Computed values

| Crystal | System | Functional | Remark | Result |
|---|---|---|---|---|
| isolated Rh atom adsorbed on the basal plane of single-layer 1T-PtS2 | - | PBEsol | the same calculation in r2SCAN+rVV10 missed its lab check on barriers | adatom migration barrier for hopping in the most favourable direction 0.352 eV |
| S adatom on Mo(111) | 1.9 S atoms/nm², most stable site | rev-vdW-DF2 | - | S local vibrational mode (LVM) frequency, lowest of three, host frozen 147 cm⁻¹; frequency ν of the second stiffest of the three localized S modes with the host held fixed 265 cm⁻¹; ν_max(S) (highest of 3 modes, fixed host) 270 cm⁻¹ |
| F-covered Si(111) at 1.3 F atoms/nm², starting from the clean (2×2) reconstruction with adatoms and rest atoms | 1.53 nm² cell | r²SCAN+rVV10 | from a provisional projection | mean F-Si ICOHP for added F bonded to 1 Si -7.91 eV; avg. F-Si bond order from ICOBI, added F on 1 Si 0.64 |
| reconstructed F-terminated a-Al2O3 surface | recoil ejection of O from the surface, kick along the outward normal to the O atom, which has 2 O-Al bonds to the surface and lies 2.28 Å below the highest atom, 1.11 nm² cell at 0 K, one trajectory after a recoil of 10.96 eV | r²SCAN molecular dynamics | a learned potential made the glass | potential energy change ΔV at 4.78 fs along the trajectory 1.42 eV; potential energy change ΔV at 10.21 fs along the trajectory 4.37 eV; potential energy change ΔV at 15.92 fs along the trajectory 6.66 eV; potential energy change ΔV at 25.48 fs along the trajectory 8.29 eV; potential energy change ΔV at 38.09 fs along the trajectory 9.28 eV; potential energy change ΔV at 57.62 fs along the trajectory 9.87 eV |
| SiO2 on Si0.75Ge0.25(001) pseudomorphic to Si | Si atom (bonded to 1 H at 1.70 Å, 3 Si at 2.32 to 2.33 Å and 1 Ge at 2.56 Å; bonded to the added H; 7.7 Å into the Si0.75Ge0.25 from the interface) at interstitial H (charge -1; 8.7 Å into the Si0.75Ge0.25 from the interface) in a stack | PBEsol ΔSCF on HSE06 geometries | atoms' shifts narrowly missed their lab check; one small model of the interface; the alloy is an ordered stand-in; the frozen core made Si's shifts 12% too large in test molecules | defect-induced shift in the Si 2p binding energy of the same atom -0.45 eV; Si 2p ΔBE, initial-state part (with defect minus without, same atom) -0.48 eV; ΔEB^final(Si 2p), screening term only, vs. the same atom without the defect 0.03 eV |
| the reaction Ni(CH2CHCH2)(Cp)* → Ni(cyclo[CCHCHCHCH])(CH2CHCH2)* + H* on Ni/Si-terminated NiSi(111) precovered with 2.6 Si per nm² | 1.16 nm² cell | rev-vdW-DF2 | this method missed its lab check on clean surfaces' barriers | Ea from the adsorbed reactant 1.39 eV; Ea,app (from the gas-phase reactant) -0.47 eV |
| reaction SiH2I2* → SiH2I* + I* on Ni-terminated δ-Ni2Si(100) (axes b < a < c) precovered with 5.7 I per nm² | 1.05 nm² cell | r²SCAN+rVV10//rev-vdW-DF2 | not checked against measurements; an adsorbed state may be short-lived | ΔEr (each adsorbed species calculated separately) -0.58 eV |
| orthorhombic Hf0.5Zr0.5O2(100)/amorphous SiO2 stack | O atom (bonded to 1 Si at 1.64 Å, 1 Zr at 2.18 Å and 1 Hf at 2.27 Å; 2.9 Å from the defect's centre; 0.1 Å into the orthorhombic Hf0.5Zr0.5O2 from the interface) at an O vacancy with added Cl (charge -1; 0.1 Å into the amorphous SiO2 from the interface) in a stack | PBEsol ΔSCF on HSE06 geometries | atoms' shifts narrowly missed their lab check; one small model of the interface; the alloy is an ordered stand-in; includes a wider rearrangement of the stack; atoms move off their sites | defect-induced shift in the O 1s binding energy of the same atom -2.07 eV; O 1s ΔBE, initial-state part (with defect minus without, same atom) -1.68 eV; ΔEB^final(O 1s), screening term only, vs. the same atom without the defect -0.39 eV |
| reaction AlBr2I* → AlBrI* + Br* on Al-terminated D023-ZrAl3(110) | - | RPBE//rev-vdW-DF2 | this method puts whole depositions too far uphill | ΔEr (each adsorbed species calculated separately) -0.22 eV |
| MgZnO2 in space group Pmc2₁ doped to 1.3×10²¹ cm⁻³ with Ge on the Mg sublattice (6.25% of sites) | ordered alloy, periodic array of neutral dopants, at the undoped r2SCAN lattice, no spin-orbit coupling | TASK on r²SCAN geometries | not checked against measurements; one dopant per cell can't show mixed charge states | number of free carriers per dopant atom in the host bands 0.00 |
| entrance-channel complex of the gas-phase In(NH2)F2 + NH3 → In(NH2)2F + HF protolysis | singlet | PBE0-D3(BJ)//ωB97X-D3(BJ) | not checked against measurements | enthalpy relative to the separated reactants at 298 K -112.5 kJ/mol |
| α-cristobalite SiO2(101) with 4.9 single silanols per nm² | C atom (in C8H24GeO2SbSi2; bonded to 3 H and O; one of 2 alike) of the adsorbed product of the step O-Ge(OMe)3* + Sb(SiMe3)3 → O-Ge(OMe)2(Sb(SiMe3)2)* + SiMe3(OMe) (earlier: Ge(OMe)4 binds at O-H and loses OMe as MeOH), coverage 0.61 per nm² | r²SCAN ΔSCF on r²SCAN+rVV10 geometries | not checked against measurements; the product may have lower forms | initial-state part of the C 1s shift (relative to C bonded to 3 H and O in gaseous Ge(OMe)4) 0.73 eV |
| the aqueous oxidation of the Si-Ge bond of Si(OH)-Ge at a corner of a ten-atom cage cut from silicon and capped with H, as on a (111) face, with Si elsewhere (a cluster model of SiGe) by H2O2 | 3 further explicit waters, etchant at 1 mol/L, multistep oxidation | ωB97M-V/C-PCM//B3LYP-D4 | this method missed its lab check; ωB97M-V's barriers for Ge and SiGe are far above those from measured etch rates | effective activation Gibbs energy at 25 °C (maximum rise above the lowest preceding minimum, reactants included) 89.9 kJ/mol; log10 of the pseudo-first-order Eyring rate constant per bond in s⁻¹ at 25 °C and 1 mol/L etchant -3.0 |
| the reaction Si3H8* → SiH3SiHSiH3* + H* on Si-terminated TaSi2(10-12) precovered with 7.9 CH3O per nm² | 1.53 nm² cell | harmonic transition-state theory on RPBE//rev-vdW-DF2 | the surface itself rearranges; the layer rearranges into a lower form than its reference; an adsorbed state may be short-lived; it may split as it lands; the layer has a lower arrangement that the search missed; counts from the reactant's rearranged layer; the top may be too high, as its layer is in a higher form than the reactant's; the search may have missed a lower arrangement of the layer; may include a further rebuilding of the surface; getting through the layer probably has a higher barrier; only an estimate, as no saddle converged; further bonds break past the saddle; the reactant is unbound in this method, so this means little | lg(k_fwd/s⁻¹) at 200 °C -17.1; lg(k_fwd/s⁻¹) at 300 °C -12.4; lg(k_fwd/s⁻¹) at 400 °C -9.1 |
| single Nb adatom at a triangular-microfacet step edge (B step) on the (111) face of Pd | - | PBEsol | the adatom is metastable, as it's lower once it enters or rearranges the surface; the program warned about an electronic state | step-foot site energy referenced to the terrace -1.476 eV |
| bare Co(0001) slab | C atom (in CH3; bonded to 3 H, and to 3 Co of the surface) of reacted ZnMe2 (split into CH3Zn (on Co) and CH3 (on Co)), coverage 1.19 per nm² | PBEsol ΔSCF on r²SCAN+rVV10 geometries | its lab check passed, but had no case like this; other products may be lower | C 1s core-level binding energy relative to EF (calibrated against one experimental peak) 283.91 eV |